* β-gallium sesquioxide [C2/m], S-on-O substitution next to a Zr-on-Ga substitution: DFT-r2SCAN (remark: S_O–Zr_Ga(+5) may not be converged; the host may rearrange around S_O–Zr_Ga(+5)) metastable (+5/+4) defect level above the top of the valence band 0.39 eV